When Si_C-Mg_Si in 4H-silicon carbide (space group P6_3mc) (on the quasi-cubic site of C and the quasi-cubic site of Si, net spin 1 μB at charge -1 and 0 μB at charge -2) is calculated with DD-r²SCAN (remark: the pair isn't bound at some charges), the mass-weighted atomic displacement between the relaxed -1 and -2 charge states is 0.80 amu^½ Å and the maximum atomic displacement between charge states -1 and -2 is 0.06 angstrom.